Calculated properties

At the HSE06 hybrid DFT level, an Alᵢ center in 3C-carborundum shows a nearest-neighbour Al–C distance, charge state +3 of 1.89 Å, a nearest-neighbour Al–C distance, charge state +2 of 1.89 Å and a nearest-neighbour Al–C distance, charge state +1 of 1.89 Å.
At the a collision-limit estimate on r²SCAN-D4//PBE0-D3(BJ) level, the gas-phase reaction MoCl4(NH2) → MoCl3(NH2) + Cl (remark: not checked against measurements) shows an upper limit of log10 k∞ (k∞ in s⁻¹) at 200 °C of -11.8, an upper limit of log10 k∞ (k∞ in s⁻¹) at 300 °C of -6.6 and an upper limit of log10 k∞ (k∞ in s⁻¹) at 400 °C of -3.0.
At the a mean-field microkinetic model on optB88-vdW//rev-vdW-DF2 (worse than guessing on published processes) level, thermal ALD of RhSi on Si-terminated MnP-type RhSi(011) (axes b < a < c) from RhCp(CO)2, then SiH4, then H2 (doses: 10 Pa for 2 s then 100 Pa for 10 s then 100 Pa for 10 s, with 5 s purges) (remark: this model missed its lab check; the model has no sink for the precursor's carbon, so any that stays limits growth; self-limited growth, with solid SiC favoured) shows a net Rh deposition per ALD cycle at 300 °C of 2.2 atoms/nm² and a net Si deposition per ALD cycle at 300 °C of 2.9 atoms/nm².
According to HSE06 hybrid DFT, a Cu(Hf) center in monoclinic hafnium dioxide [P2₁/c] (charge 0, spin 1/2, about C1 symmetry, nucleus: Hf with 7 O at 2.06 to 2.16 Å, 2.06 Å from the atom with the most spin) (remark: hardly checked against measurements for such a metal; a lower, rearranged state exists; the isotropic part lacks core polarization) has a ¹⁷⁷Hf Fermi contact hyperfine interaction of -23.9 MHz and a dipolar ¹⁷⁷Hf hyperfine coupling constant T (A∥ = a_iso + 2T) of 0.66 MHz.